otherwise H-covered Si(110), band of the Si-H stretch of SiH bonded to Ge and two Si (one mode per cell) at the reacting site after the step SiH2Cl2(g) → SiHCl2* + H* (at two bonded surface atoms (bare Ge and bare Ge)), 1.3 nm² cell by r2SCAN+rVV10 (remark: not checked against measurements; this method's intensities are noisy on Si and Ge, and weak ones by twofold or more; the product may have lower forms) -> infrared intensity (per cell, field normal to the surface) 3.8 km/mol